Calculated properties

crystal	symmetry	system	theory	remark	result
LaRhPdSbAs	P4/nmm, tetragonal	(100)-oriented surface, 13.4 Å thick film	SevenNet-0 (machine-learned potential)	-	surface energy γ 0.7 J/m^2
La4GeSb	P21/m	-	SevenNet-l3i5 (machine-learned potential)	doubtful: it relaxed to a cell whose proportions differ from the given one's by over 8%	incompressibility 43 GPa